Simulation summary

formula  space group  theory  result  measured
Ta₃CN₂  Amm2, orthorhombic  PBEsol  a-axis lattice constant 2.910 angstrom; lattice constant b 9.153 angstrom; unit cell dimension c 5.174 angstrom; ρ 14.04 g cm⁻³; average nearest-neighbour interatomic distance 2.087 angstrom  -
SrSnO₃  P4/mbm, tetragonal  PBE  a-axis lattice constant 5.745 angstrom; unit cell dimension c 4.181 angstrom; ρ 6.122 g cm⁻³; average nearest-neighbour interatomic distance 2.190 angstrom; shortest Sr nearest-neighbour distance 2.626 angstrom; longest Sr bond length in the first coordination shell 2.872 angstrom  SrSnO3 (perovskite, Pnma): density = 6.434 g/cm³ (from unit-cell volume)